When the (100) surface of ZnAgPS4 [#82] (8.5 Å slab) is calculated with r²SCAN, the ⟨d_NN⟩ is 2.133 Å, the z_max − z_min of the slab's atomic positions is 8.664 Å and the minimum atomic pair distance r_min is 1.974 Å.
When the (11-20) surface of V2NbC2 [#166] (10.5 Å slab) is calculated with PBEsol, the ⟨d_NN⟩ is 2.002 Å, the z_max − z_min of the slab's atomic positions is 9.014 Å and the minimum atomic pair distance r_min is 1.898 Å.
When the (10-10) surface of NiMnSe2 [#164] (6.3 Å slab) is calculated with r²SCAN, the ⟨d_NN⟩ is 2.533 Å, the z_max − z_min of the slab's atomic positions is 5.370 Å and the minimum atomic pair distance r_min is 2.508 Å.
We ran r²SCAN on the (100) surface of Ga2AuPt2 [#127] (14.8 Å slab) and found that its ⟨d_NN⟩ is 2.568 Å, its z_max − z_min of the slab's atomic positions is 13.43 Å and its minimum atomic pair distance r_min is 2.484 Å.